Computed values

* rock-salt ScAs (Fm-3m), at 5 GPa: PBEsol density of states within about 0.2 eV of the Fermi level 0.138 states/eV per atom, shear modulus (Hill average) 63.86 GPa, Young's modulus (Hill average) 161.1 GPa, elastic constant C11 263.7 GPa, elastic constant C12 36.84 GPa, elastic constant C44 42.60 GPa
* Hf2Ge (I4/mcm), at 3 GPa: PBE density of states within about 0.2 eV of the Fermi level 0.383 states/eV per atom